{"compound": "a-InGaZnO4, initially bare, with O swapped for 2 Br at 3.4 nm⁻²", "system": "recoil ejection of InBr from the surface, outward normal kick, whole InBr moiety, anchored by 3 In-O and 2 In-Br bonds, In 1.86 Å below the highest atom, 1.16 nm² cell, 0 K", "method": "PBEsol on r²SCAN geometries", "remark": "not checked against measurements; a learned potential made the glass", "rigid separation energy of neutral InBr from the surface (no atoms relaxed) [eV]": 6.28}
{"compound": "(100) germanium substrate, originally bare with buckled dimers in a p(2×2) pattern, that has taken up 4.7 × 10¹⁴ HCl/cm²", "system": "recoil ejection of H from the surface, primary knock-on atom H, 0.50 Å deeper than the outermost atom, 1 H–Ge bond to the slab, directed along the normal toward vacuum, 1.28 nm² cell, 0 K", "method": "RPBE on r²SCAN geometries", "remark": "the same calculation in r2SCAN missed its lab check on differences between elements' cohesive energies", "energy to remove a neutral H atom to infinity without relaxation [eV]": 3.01}
{"compound": "initially bare Al(110), then modified (added Cl: 13.3 per nm²)", "system": "recoil ejection of AlCl from the surface, kick along the outward normal to the group fragment of 1 Al and 1 Cl as a whole with ligands that it shared with its neighbours, which has 6 Al-Al and 1 Cl-Al bonds to the surface and whose Al lies 5.69 Å below the highest atom, 0.90 nm² cell at 0 K", "method": "DFT (r2SCAN)", "remark": "this method missed its lab check on differences between elements' cohesive energies", "frozen-atom removal energy (to take neutral fragment of 1 Al and 1 Cl far away with every atom frozen) [eV]": 4.10}
{"compound": "rearranged form of fluorinated monoclinic HfO2(-111), with F, then modified (O replaced by 2 F: 4.6 per nm²)", "system": "recoil ejection of HfF4 from the surface, HfF4 with its shared ligands kicked outward normal to the surface, its Hf bonded to 2 surface F atoms and its F atoms making 2 bonds to surface Hf, Hf 1.26 Å under the uppermost atom, 1.31 nm², 0 K", "method": "PBEsol on r²SCAN geometries", "remark": "not checked against measurements", "rigid separation energy of neutral HfF4 from the surface (no atoms relaxed) [eV]": 5.39}
{"compound": "pristine Si(100) in the p(2×2) buckled-dimer reconstruction after an uptake of 10.2 Br atoms nm⁻²", "system": "recoil ejection of SiBr3 from the surface, COM kick to SiBr3 along the outward normal, 1 Si-Si bond to slab, group's Si at depth 1.15 Å from topmost atom, A_cell = 1.18 nm², T = 0 K", "method": "DFT (r2SCAN)", "remark": "this method missed its lab check on differences between elements' cohesive energies", "rigid separation energy of neutral SiBr3 from the surface (no atoms relaxed) [eV]": 2.31}
{"compound": "clean Mo(110) surface after addition of 7.2 F/nm²", "system": "recoil ejection of F from the surface, outward normal impulse on an outermost fluorine atom bound to the surface via 3 molybdenum neighbors, 0.84 nm² simulation cell at 0 K", "method": "RPBE on r²SCAN geometries", "remark": "the same calculation in r2SCAN missed its lab check on differences between elements' cohesive energies", "energy to remove a neutral F atom to infinity without relaxation [eV]": 4.92}
{"compound": "α-cristobalite SiO2(101) with 4.9 F per nm², then modified (added HF: 4.9 per nm²)", "system": "recoil ejection of HF from the surface, kick along the outward normal to the group HF as a whole, which has no covalent bonds to the surface and whose F lies 1.21 Å below the highest atom, 1.63 nm² cell at 0 K", "method": "PBEsol on r²SCAN geometries", "remark": "not checked against measurements", "rigid separation energy of neutral HF from the surface (no atoms relaxed) [eV]": 1.08}
{"compound": "bare (10-10)-oriented AlN surface", "system": "recoil ejection of Al from the surface, Al atom held by 3 Al-N bonds to the surface, 0.21 Å below the outermost atom, recoil direction 50° from the outward normal with random open azimuth, 0.93 nm² cell, 0 K", "method": "PBEsol on r²SCAN geometries", "remark": "not checked against measurements", "energy to remove a neutral Al atom to infinity without relaxation [eV]": 11.94}
{"compound": "bare bixbyite In2O3(111)", "system": "recoil ejection of O from the surface, O recoil at polar 25° from the outward normal, random open azimuth, O outermost with 3 bonds to surface In atoms, 1.78 nm² slab cell, 0 K", "method": "PBEsol on r²SCAN geometries", "remark": "not checked against measurements; not converged with the k-mesh", "energy to remove a neutral O atom to infinity without relaxation [eV]": 6.04}
{"compound": "α-Al2O3(0001) originally bare, then O → 2 F substitution at 0.7 per nm²", "system": "recoil ejection of F from the surface, fluorine at a depth of 2.33 Å from the slab's highest atom, attached through 3 F–Al bonds, recoiling perpendicularly outward, 0 K, 1.37 nm² cell", "method": "PBEsol on r²SCAN geometries", "remark": "not checked against measurements", "energy to remove a neutral F atom to infinity without relaxation [eV]": 7.95}
{"compound": "(2×1)-reconstructed Si0.5Ge0.5(100) surface with one H bonded to each dimer atom and 4.9 HCl per nm² added afterward", "system": "recoil ejection of SiHCl2 from the surface, 1.22 nm² cell, 0 K, initial velocity along the outward normal given to the whole SiHCl2 unit, which is anchored by 1 Si-Ge bond and whose Si sits 2.42 Å below the top atom", "method": "PBEsol on r²SCAN geometries", "remark": "not checked against measurements", "rigid separation energy of neutral SiHCl2 from the surface (no atoms relaxed) [eV]": 2.57}